Ti2Au3 (P4/nmm)
functional: HSE
magnetization M: 0.2 μB/atom